When one Pb atom on a free-standing 1H-WSe$_2$ sheet with a WSe3 vacancy complex cut from the top side, three Se neighbours of the missing W being absent (as adsorbed, bottom-side approach) is calculated with r²SCAN+rVV10 (remark: this method missed its lab check), the height above the sheet's mid-plane is -2.79 Å.
We ran r²SCAN+rVV10 on one Y atom on substrate-free monolayer 1H-WS$_2$ with an isolated O_S point defect in the top S sublayer (as adsorbed, bottom-side approach) (remark: this method missed its lab check) and found that its height above the sheet's mid-plane is -3.50 Å.
When Cd adatom on free-standing single-layer 1T-PtSe$_2$ with a V_Pt monovacancy (at the highest point of the minimum-energy path through the sheet) is calculated with r²SCAN+rVV10, the height above the sheet's mid-plane is -1.47 Å, the Bader charge of Cd is 0.68 e, the Hirshfeld moment of Cd is 0.00 μB, the net spin moment is 0.0 μB, the shortest Cd-Se distance is 2.60 Å and the shortest Cd-Pt distance is 2.63 Å.
When one V atom on free-standing monolayer 1H-MoTe2 with O in place of one Te of the upper face (where it lands from above) is calculated with r²SCAN+rVV10 (remark: this method missed its lab check), the height above the sheet's mid-plane is 2.63 Å.
When one Pb atom on a free-standing 1H-MoSe$_2$ sheet with a MoSe3 vacancy complex cut from the top side, three Se neighbours of the missing Mo being absent (at the highest point of the minimum-energy path through the sheet) is calculated with r²SCAN+rVV10, the height above the sheet's mid-plane is -0.82 Å, the Bader charge of Pb is 0.45 e, the Hirshfeld moment of Pb is 0.01 μB, the net spin moment is 0.0 μB, the shortest Pb-Se distance is 2.68 Å and the shortest Pb-Mo distance is 2.82 Å.
When Ne/1H-MoSe$_2$ (one Ne atom, free-standing monolayer, one top-side V_Se) (at its physisorption minimum on the upper side) is calculated with r²SCAN+rVV10, the height above the sheet's mid-plane is 3.76 Å, the lateral distance from the defect's centre is 0.03 Å, the Bader charge of Ne is -0.02 e, the shortest distance from the guest Ne to the sheet's Se is 3.75 Å, the largest displacement of an atom of the sheet is 0.00 Å and the net spin moment is 0.00 μB.
We ran r²SCAN+rVV10 on one Ga atom on a free-standing 1H-WSe$_2$ sheet with a WSe3 vacancy complex cut from the top side, three Se neighbours of the missing W being absent (at the lowest-energy site) and found that its height above the sheet's mid-plane is 0.18 Å, its Bader charge of Ga is 0.49 e, its Hirshfeld moment of Ga is 0.02 μB, its net spin moment is 1 μB, its shortest Ga-Se distance is 2.48 Å and its shortest Ga-W distance is 2.67 Å.
When one S atom on free-standing monolayer 1H-MoS2 with O in place of one S of the upper face (final site for approach from below) is calculated with r²SCAN+rVV10, the height above the sheet's mid-plane is -3.56 Å, the Bader charge of S is -0.09 e, the magnetic moment in the PAW sphere of S is 0.00 μB, the shortest distance from the guest S to the sheet's S is 1.91 Å, the largest displacement of an atom of the sheet is 0.05 Å and the net spin moment is 0.00 μB.